First-principles data

Task: estimate the DFT-r2SCAN result for Ta3NbNi2 in Fmm2.
Answer: calculated density 13.46 g/cc, formation energy ΔEcp relative to the most competing phases 1 meV atom⁻¹, cohesive energy 6.83 eV per atom and N(EF) 0.94 per eV per atom